Y3AgCd2 (space group P-3m1) by MACE-MPA-0 (machine-learned potential) => elastic stiffness c44 23.97 GPa, ν_VRH 0.290, longitudinal wave velocity of the polycrystalline aggregate 3.805 km s⁻¹, isotropic aggregate V_S 2.069 km s⁻¹, elastic Debye temperature θ_D 232.7 K
Sc2Co3Al (space group P6_3/mmc) by PET-OMat-S (machine-learned potential) => elastic stiffness c44 29.38 GPa, ν_VRH 0.341, longitudinal wave velocity of the polycrystalline aggregate 5.730 km s⁻¹, isotropic aggregate V_S 2.817 km s⁻¹, elastic Debye temperature θ_D 388.5 K